Simulation summary

Calculations on ZnGa<sub>8</sub>Al<sub>2</sub> (Cmmm) with BEEF-vdW yield a N(E) within ~0.4 eV of E<sub>F</sub> of 0.379 states/eV per atom.
Calculations on Ba2AgSbO6 (I4/m) with r2SCAN+D4 yield an electron band mass of 2.28 m_e.
With AM05, we obtain for a neutral germanium vacancy (next to 3 Si and 1 Sn) in SnGe<sub>3</sub>Si (Cm) (30-atom cell, from the pure elements) (remark: doubtful: it includes the strain energy of another functional's geometry) a formation energy E<sub>f</sub> of 1.3 eV.
Calculations on the (110) surface of CaLaS2 (P4/mmm) (17.2 Å film) with r2SCAN yield an average distance from each atom to its closest neighbor of 2.850 Å, a film thickness (nucleus to nucleus) of 14.76 Å and a min. internuclear distance of 2.770 Å.
With r2SCAN, we obtain for a neutral germanium-on-molybdenum antisite defect in Nb<sub>4</sub>MoGe<sub>3</sub> (C2/c) (32-atom cell) a mean outward displacement of first-shell atoms from the defect site of 0.012 Å and a maximum host-atom displacement of 0.060 Å.
With vdW-DF3-opt1, we obtain for RhPt<sub>2</sub>Cu<sub>2</sub>Ni<sub>3</sub> (C2/m) a N(E) within ~0.4 eV of E<sub>F</sub> of 1.391 states/eV per atom.
With mBEEF, we obtain for LiNi<sub>2</sub>Si(110) surface (Fm-3m) (7.7 Å film) a work function Φ of 4.1 eV.
With MS1, we obtain for copper on the silicon site in sinoite (disilicon dinitride oxide) (1 in 16) a total spin moment per cell of 3 μB and a maximum local spin moment of 0.956 μB.